Simulation summary

With DFT (r2SCAN), we obtain for Sr4Pd2Ga3 (C2/m) a Drude plasma frequency of 2.93 eV, a √⟨v_F²⟩ of 4.44 ×10⁵ m/s, a λ × ρ_0 of 28.3 ×10⁻¹⁶ Ω m², a minimum plasma frequency of 2.30 eV, an ω_p,max of 3.79 eV and a ρλ product along the best axis of 19.1 ×10⁻¹⁶ Ω m².